Computed values

Formula  Case  Method  Remark  Result
am-Ga2O3  O atom (bonded to 3 Ga; 3.32 Å from the defect) at interstitial H (charge -1; as a hydroxyl; nearest metals Ga at 2.4 Å, Ga at 2.5 Å, Ga at 2.8 Å, Ga at 3.0 Å and Ga at 3.0 Å)  HSE06 on r2SCAN geometries  such values missed their lab check; a learned potential made the glass; metals trap two of the electrons; includes a lasting rearrangement of the glass  quadrupole coupling C_Q of ¹⁷O 6.56 MHz
amorphous In-Ga-Zn oxide (In:Ga:Zn = 1:1:2)  O atom (bonded to 2 In and 2 Zn; 2.78 Å from the defect) at an O vacancy holding one H (charge -1; as H on metal; the missing O was bonded to 1 In and 3 Zn; nearest metals Zn at 1.7 Å, In at 1.8 Å, Zn at 2.2 Å, Zn at 2.5 Å and Zn at 3.5 Å)  HSE06 on r2SCAN geometries  such values missed their lab check; a learned potential made the glass; it may ionize in a larger cell; metals trap two of the electrons, and in HSE06 such forms are almost never as stable as charge +1  quadrupole coupling C_Q of ¹⁷O -3.03 MHz
a-In–Ga–Zn–O with cation ratio In:Ga:Zn = 3:1:2  O atom (bonded to 2 In and 1 Ga; 2.60 Å from the defect) at an O vacancy with one H 3.3 Å away (charge -1; as H on metal; the missing O was bonded to 3 In and 1 Zn; the metals nearest to the vacant site are In at 1.7 Å, In at 2.1 Å, In at 2.5 Å, In at 2.7 Å and Zn at 3.7 Å)  HSE06 on r2SCAN geometries  such values missed their lab check; a learned potential made the glass; it may ionize in a larger cell; metals trap two of the electrons, and in HSE06 such forms are almost never as stable as charge +1  quadrupole coupling C_Q of ¹⁷O 5.29 MHz
amorphous In-Ga oxide (In:Ga = 1:5)  O atom (bonded to 1 In and 2 Ga at 1.86 to 2.11 Å) (the higher in coupling of 2 such), defect-free, quenched sample 4  LAK on r2SCAN geometries  such values missed their lab check; a learned potential made the glass  quadrupole coupling C_Q of ¹⁷O 4.46 MHz
amorphous In-Ga-Zn oxide (In:Ga:Zn = 2:3:1)  O atom (bonded to 2 In and 1 Ga; 2.97 Å from the defect) at an O vacancy holding two H (charge 0; as two H on metals; the missing O was bonded to 2 In and 2 Ga; nearest metals Ga at 2.2 Å, In at 2.3 Å, In at 2.4 Å, Ga at 2.5 Å and In at 3.4 Å)  r²SCAN  such values missed their lab check; a learned potential made the glass  quadrupole coupling C_Q of ¹⁷O 4.48 MHz; field-gradient asymmetry η 0.81
a-In–Ga–Zn–O with cation ratio In:Ga:Zn = 5:1:6  O atom (bonded to 3 In and 1 Zn; 3.53 Å from the defect) at an O vacancy (charge +2; the missing O was bonded to 2 In and 2 Zn; nearest metals In at 2.2 Å, Zn at 2.5 Å, Zn at 2.5 Å, Zn at 2.9 Å and Zn at 3.2 Å)  r²SCAN  such values missed their lab check; a learned potential made the glass; includes a lasting rearrangement of the glass; the sign means little, as η is near 1  quadrupole coupling C_Q of ¹⁷O 2.82 MHz; field-gradient asymmetry η 0.96
amorphous gallium-zinc oxide (5:1 Ga:Zn)  O atom (bonded to 3 Ga; 2.62 Å from the defect) at an O vacancy (charge +2; the missing O was bonded to 3 Ga; nearest metals Ga at 2.3 Å, Ga at 2.3 Å, Ga at 2.9 Å, Ga at 3.0 Å and Zn at 3.3 Å)  r²SCAN  such values missed their lab check; a learned potential made the glass; includes a lasting rearrangement of the glass  quadrupole coupling C_Q of ¹⁷O 5.41 MHz; field-gradient asymmetry η 0.36
amorphous In-Ga oxide (In:Ga = 1:1)  O atom (bonded to 1 In and 2 Ga; 1.90 Å from the defect) at interstitial H (charge +1; as a hydroxyl; nearest metals Ga at 2.4 Å, Ga at 2.5 Å, Ga at 2.5 Å, Ga at 2.6 Å and In at 3.2 Å)  HSE06 on r2SCAN geometries  such values missed their lab check; a learned potential made the glass  quadrupole coupling C_Q of ¹⁷O 4.57 MHz